DD-RSH-CAM gives a bismuth substitutional on lanthanum (Bi_{La}) in C-type La2O3 (Wyckoff 8a site, 6-fold coordinated by O, mean neighbour distance 2.45 Å) a minimum Bi–O interatomic distance in charge state +2 of 2.12 Å, a bismuth displacement from the lattice site in the +2 charge state of 0.00 Å, a minimum Bi–O interatomic distance in charge state 0 of 2.39 Å, a bismuth displacement from the lattice site in the 0 charge state of 0.01 Å, a minimum Bi–O interatomic distance in charge state -2 of 2.35 Å and a bismuth displacement from the lattice site in the -2 charge state of 0.87 Å.